Simulation summary

Compound & Space group & System & Functional & Remark & Result \\
\hline
In2SiS5 & P1 & - & r²SCAN+rVV10 & - & mean atomic volume 24.5 Å^3/atom \\
Ti4V7Al & P-3m1 & u: 4.0, double counting: fixed, bands: pbesol, kelvin: 600 & PBEsol+DMFT at 600 K with U = 4 eV and a fixed double counting & - & percentage of magnetic-ion-derived states at the poorer edge of the DMFT gap E_g, reported as 0 if E_g is zero or set by a wide band 0.00 % \\
Co3B2 & Cmmm & - & r²SCAN & - & heat of formation -0.08 eV per atom \\
BiRu2O5 & P4/mmm & - & r²SCAN+rVV10 & - & mean atomic volume 12.0 Å^3/atom \\
NaLiCdSiSe4 & Pc & - & r²SCAN+rVV10 & - & heat of formation -0.94 eV per atom \\
Ni3NbO6 & R-3 & - & r²SCAN+U & the magnetic order is undecided & net magnetization 0.20 Bohr magnetons per atom \\
Bi2ZnO4 & Cc & - & r²SCAN+rVV10 & - & net magnetization 0.00 Bohr magnetons per atom \\
Sr3Tm2Si5 & Cmcm & - & r²SCAN & 4f moments left out; the magnetic order is undecided & largest atom-resolved magnetic moment 0.08 μB; magnetisation μ_0M 0.02 T; abs((N_↑ − N_↓)/(N_↑ + N_↓)) at E_F 8 % \\